The (001) surface of YPd2Si2 in I4/mmm (ending in half a plane of Si over Y and, on the other side, ending in half a plane of Si over 2 Pd) was studied in r2SCAN, where its avg. surface energy γs equals 1.62 J/m² and its azimuthally averaged mean surface stress (tensile > 0) equals 1.3 N/m. A (0001) slab of hexagonal Mn3Sn2Ge in No. 191 (outermost layer Mn3Ge, subsurface 2 Sn and, on the other side, outermost layer 2 Sn, subsurface Mn3Ge) was studied in r2SCAN, where its avg. surface energy γs equals 0.95 J/m² and its azimuthally averaged mean surface stress (tensile > 0) equals 0.3 N/m. Within r2SCAN, a (001) slab of tetragonal LaPt2In7 in No. 139 (outermost layer 2 In, subsurface Pt and, on the other side, outermost layer LaIn, subsurface 2 In) is found to have an avg. surface energy γs of 0.80 J/m² and an azimuthally averaged mean surface stress (tensile > 0) of 1.4 N/m. Within r2SCAN, a (01-18) slab of CuPt-ordered GaAlAs2 (outermost layer GaAlAs2, subsurface GaAlAs2) is found to have an avg. surface energy γs of 0.79 J/m² and an azimuthally averaged mean surface stress (tensile > 0) of 0.6 N/m. A (100) slab of orthorhombic Sr4Ti4O11 in No. 38 (outermost layer Sr2O, subsurface O and, on the other side, outermost layer O, subsurface Ti2O3) was studied in r2SCAN, where its avg. surface energy γs equals 1.15 J/m² and its azimuthally averaged mean surface stress (tensile > 0) equals 1.7 N/m. A (0001) slab of hexagonal MoRu7 in No. 187 (outermost layer 4 Ru, subsurface MoRu3 and, on the other side, outermost layer MoRu3, subsurface 4 Ru) was studied in r2SCAN, where its avg. surface energy γs equals 2.73 J/m² and its azimuthally averaged mean surface stress (tensile > 0) equals 2.7 N/m. A (10-11) slab of hexagonal SnTaS2 in No. 194 (outermost layer half a layer of S, subsurface Sn and, on the other side, outermost layer half a layer of S, subsurface S and Ta) was studied in r2SCAN, where its avg. surface energy γs equals 0.92 J/m² and its azimuthally averaged mean surface stress (tensile > 0) equals 0.2 N/m. Within r2SCAN, the (110) surface of Y4PdGa12 in Im-3m (ending in half a plane of Ga over 2 Ga and Y2Ga2 and, on the other side, ending in half a plane of Ga over Y2PdGa2) is found to have an avg. surface energy γs of 1.16 J/m² and an azimuthally averaged mean surface stress (tensile > 0) of 1.0 N/m. Within r2SCAN+rVV10, the (10-14) surface of HgCdS2 in R3m (ending in half a plane of HgCd over 2 S) is found to have an avg. surface energy γs of 0.51 J/m² and an azimuthally averaged mean surface stress (tensile > 0) of 0.0 N/m. Within r2SCAN, a (0001) slab of rhombohedral Sc4RuCu2Ga in No. 166 (outermost layer half a layer of Cu, subsurface Sc) is found to have an avg. surface energy γs of 1.57 J/m² and an azimuthally averaged mean surface stress (tensile > 0) of 2.0 N/m. A (0001) slab of rhombohedral Mg2NiCu3 in No. 166 (outermost layer half a layer of Mg, subsurface Ni and, on the other side, outermost layer half a layer of Mg, subsurface 3 Cu) was studied in r2SCAN, where its avg. surface energy γs equals 1.56 J/m² and its azimuthally averaged mean surface stress (tensile > 0) equals 0.6 N/m. Within r2SCAN, a (100) slab of L21 ScPd2Ga (outermost layer 2 Pd, subsurface ScGa and, on the other side, outermost layer ScGa, subsurface 2 Pd) is found to have an avg. surface energy γs of 1.61 J/m² and an azimuthally averaged mean surface stress (tensile > 0) of 2.7 N/m.